Simulation summary

compound; symmetry; theory; remark; theoretical energy range of the band gap covered by surface states [eV]; theoretical band gap narrowing due to occupied surface states [eV]; theoretical extension of empty surface states into the gap from the conduction band edge [eV]
zinc(II) sulfate; Pna2₁, #33; a search for surface states (r2SCAN); may differ on a face or cut of like energy; 0.29; 0.29; 0.00